DFT results

According to B3LYP-D4/C-PCM, the second transition state in the aqueous cleavage of the Si-N bond of SiH(NH2)2-NHSiH3 (a cluster model of hydrogen-rich nitride or polysilazane) by water (3 further explicit waters, in pure water, associative path; at this point: H transfer) has a Si-N distance (bond to the leaving group) of 1.918 Å and a magnitude of the imaginary frequency of 909 cm-1.
According to B3LYP-D4/C-PCM, the first intermediate in the aqueous cleavage of the Si-N bond of SiF3-N(SiH3)2 (a cluster model of silicon nitride) by acid hydrolysis with H3O⁺ (3 further explicit waters, etchant at 1 mol/L, associative path; at this point: adduct) has a Si-N distance (bond to the leaving group) of 1.712 Å, a Si-O distance (new bond) of 1.941 Å and an angle between the new bond and the bond to the leaving group of 89 degrees.
According to B3LYP-D4/C-PCM, the second intermediate in the aqueous cleavage of the Si-N bond of Si(OH)3-NHSiH3 (a cluster model of silicon nitride) by HF2⁻ with NH4⁺ (3 further explicit waters, etchant at 1 mol/L, its parts already together, associative path; at this point: adduct) has a Si-N distance (bond to the leaving group) of 2.059 Å, a Si-F distance (new bond) of 1.690 Å and an angle between the new bond and the bond to the leaving group of 175 degrees.
At the B3LYP-D4/C-PCM level, the fourth transition state in the aqueous cleavage of the Si-N bond of SiF3-N(SiH3)2 (a cluster model of silicon nitride) by HF (3 further explicit waters, etchant at 1 mol/L, associative path; at this point: Si-N breaks) shows a Si-N distance (bond to the leaving group) of 3.307 Å and a magnitude of the imaginary frequency of 41 cm-1.
According to B3LYP-D4/C-PCM, the second transition state in the aqueous cleavage of the Si-N bond of Si(NHSiH3)(OSiH3)(OH)-NHSiH3 (a cluster model of silicon oxynitride) by H3PO4 (3 further explicit waters, etchant at 1 mol/L, associative path; at this point: Si-N breaks) has a Si-N distance (bond to the leaving group) of 2.558 Å and a magnitude of the imaginary frequency of 109 cm-1.
According to B3LYP-D4/C-PCM, the second intermediate in the aqueous cleavage of the Si-N bond of Si(OSiH3)(NH2)2-NHSiH3 (a cluster model of silicon oxynitride) by water (helped by H3PO4) (3 further explicit waters, etchant at 1 mol/L, associative path; at this point: adduct) has a Si-N distance (bond to the leaving group) of 1.722 Å.
According to B3LYP-D4/C-PCM, the sixth transition state in the aqueous cleavage of the Si-N bond of Si(NHSiH3)2(OH)-NHSiH3 (a cluster model of silicon nitride) by water (helped by H3PO4) (3 further explicit waters, etchant at 1 mol/L, associative path; at this point: Si-N breaks) has a Si-N distance (bond to the leaving group) of 2.506 Å and a magnitude of the imaginary frequency of 146 cm-1.
At the ωB97X-D3(BJ) level, an intermediate of the gas-phase reaction C6H5NH2 + SiCl(OSiH3)3 → HCl + Si(OSiH3)3(NHC6H5) (singlet, whose only reacting bonds are the old H-N and the new Si-N; second reactant: a molecular model of a chloride; surface modeled: silica) shows a Si-N distance (bond that the reaction forms) of 1.83 Å and a Si-N Mayer bond order (bond that the reaction forms) of 0.88.
At the B3LYP-D4/C-PCM level, the second intermediate in the aqueous cleavage of the Si-N bond of Si(NH2)F2-NH2 (a cluster model of silicon nitride) by F⁻ (3 further explicit waters, etchant at 1 mol/L, associative path; at this point: adduct) shows a Si-N distance (bond to the leaving group) of 1.759 Å, a Si-O distance (new bond) of 1.691 Å and an angle between the new bond and the bond to the leaving group of 119 degrees.
According to B3LYP-D4/C-PCM, intermediate IM1 of aqueous-phase Si-N bond hydrolysis facilitated by H3PO4 in the Si3N4 model cluster Si(OH)3-NH2 (3 further explicit waters, etchant at 1 mol/L, associative path; at this point: adduct) has a Si-N distance (bond to the leaving group) of 1.927 Å.
At the B3LYP-D4/C-PCM level, the second intermediate in the aqueous cleavage of the Si-N bond of Si(NHSiH3)2(NH2)-NH2 (a cluster model of silicon nitride) by F⁻ (3 further explicit waters, etchant at 1 mol/L, associative path; at this point: adduct) shows a Si-N distance (bond to the leaving group) of 1.978 Å, a Si-F distance (new bond) of 1.751 Å and an angle between the new bond and the bond to the leaving group of 179 degrees.
According to B3LYP-D4/C-PCM, the fifth intermediate in the aqueous cleavage of the Si-N bond of Si(NH2)2F-N(SiH3)2 (a cluster model of silicon nitride) by water (helped by H3PO4) (3 further explicit waters, etchant at 1 mol/L, associative path; at this point: adduct) has a Si-N distance (bond to the leaving group) of 1.827 Å.